Simulation summary

ZrTiSi2 (space group Pmmm); DFT (r2SCAN); average volume per atom 16.2 Å^3/atom
KTiPCl (space group R3m); MACE-MPA-0 (machine-learned potential); min. optical phonon freq. at Γ (imag. as negative) 51.71 cm-1
ordered Ge2.5Si0.5N4 (space group I-4, #82); DFT (r2SCAN); calculated direct band gap 2.874 eV
NbCu2 (space group P6422); PET-MAD-S 1.6 (machine-learned potential); single-crystal elastic constant C11 255.7 GPa; single-crystal elastic constant C12 146.4 GPa; single-crystal elastic constant C13 93.06 GPa; single-crystal elastic constant C33 245.6 GPa; single-crystal elastic constant C44 -107.5 GPa